First-principles data

hydroxylated alpha-phase Al₂O₃ (0001) with 15.3 × 10¹⁴ bridging OH groups per cm², surface O atom (bonded to H and 2 Al, and to Ti of the adsorbate; donating 2 H bonds to O; level with the adsorbate-free surface's top heavy atom; one of 3 alike) beside intact adsorbed TiCl4, coverage 0.73 per nm²; r2SCAN on r2SCAN+rVV10 geometries; ground-state Bader charge of O: -1.46 e; final-state partial charge on O from Bader analysis, including the charge of the core hole: -0.97 e; difference between the highest and lowest initial-state O 1s shifts of like atoms: 0.34 eV
GaInO₄Zn [P2/m], Sb_Ga defect, Ga and Zn ordered in rows, charge +2; r2SCAN; O Bader charge averaged over 4 atoms located 1.9 Å from the center of the defect: -1.27 e; QTAIM charge of a single O atom 2.1 Å away from the defect centre: -1.29 e; QTAIM charge of a single Ga atom 3.2 Å away from the defect centre: 1.91 e; Zn Bader charge averaged over 2 atoms located 3.3 Å from the center of the defect: 1.32 e; Ga Bader charge averaged over 2 atoms located 3.4 Å from the center of the defect: 1.93 e; Zn Bader charge averaged over 4 atoms located 3.4 Å from the center of the defect: 1.33 e
α-quartz SiO2 [P3221], S on O's site next to a vacancy of Si, charge -2; r2SCAN; QTAIM charge of a single O atom 1.1 Å away from the defect centre: -1.59 e; QTAIM charge of a single O atom 1.8 Å away from the defect centre: -1.35 e; QTAIM charge of a single Si atom 1.9 Å away from the defect centre: 3.13 e; QTAIM charge of a single Si atom 2.4 Å away from the defect centre: 3.22 e; QTAIM charge of a single O atom 2.4 Å away from the defect centre: -1.54 e; QTAIM charge of a single O atom 2.9 Å away from the defect centre: -1.62 e
monoclinic HfO2 [P21/c], interstitial Au, charge +3, atom: O with 1 Au at 1.99 Å and 3 Hf at 2.17 to 2.28 Å, 2.0 Å from the defect; r2SCAN; ground-state Bader charge of O: -1.12 e; Δq_Bader(O) relative to the pristine bulk: 0.17 e
clean Ru(0001) surface, O atom (in C4O4W; bonded to C; one of 2 alike) of the adsorbed product of the step W(CO)5* → W(CO)4* + CO* (earlier: W(CO)6 dissociates at its bond to CO), coverage 0.99 per nm²; r2SCAN on r2SCAN+rVV10 geometries (remark: the product may have lower forms); ground-state Bader charge of O: -1.11 e; difference between the highest and lowest initial-state O 1s shifts of like atoms: 0.13 eV
surface-hydroxylated m-ZrO₂(-111) (4.5 OH_br/nm²), surface O atom (bonded to 3 Zr, and to Zr of the adsorbate; 0.7 Å below the adsorbate-free surface's top heavy atom) beside the adsorbed product of the step (O)2Zr(C5H5)(NMe2)* + H2O → (O)2Zr(C5H5)(OH)* + HNMe2 (earlier: ZrCp(NMe2)3 binds at O-H and loses NMe2 as HNMe2, then the grafted group loses NMe2 as HNMe2 to another O-H), coverage 0.75 per nm²; r2SCAN on r2SCAN+rVV10 geometries (remark: the product may have lower forms); ground-state Bader charge of O: -1.35 e; final-state partial charge on O from Bader analysis, including the charge of the core hole: -0.84 e